{"formula": "Ta₄NiMg₃Bi₂La₂Sr₄O₂₄", "sg": "P1̄", "xc": "r²SCAN, with HSE06's ε∞", "highest phonon frequency at Γ with the non-analytical term correction [1/cm]": 802}
{"formula": "CaNdNiTaO6", "sg": "Pc", "xc": "r²SCAN+U, with HSE06's ε∞", "highest phonon frequency at Γ with the non-analytical term correction [1/cm]": 778}
{"formula": "cobalt blue (Al₂CoO₄)", "xc": "r²SCAN+U+rVV10, with HSE06's ε∞", "highest phonon frequency at Γ with the non-analytical term correction [1/cm]": 837}
{"formula": "Cu₁₆PbSr₇O₂₄", "sg": "Pmmm", "xc": "r²SCAN+U, with HSE06's ε∞", "highest phonon frequency at Γ with the non-analytical term correction [1/cm]": 692}